We ran DFT-HSE06 on orthorhombic K2Tl2SeS3 [#42] (remark: doubtful: it includes the strain energy of another functional's geometry) and found that its excess enthalpy over a mechanical mixture of I4/mcm KTlSe2 and I4/mcm KTlS2 is 3.761 meV/atom.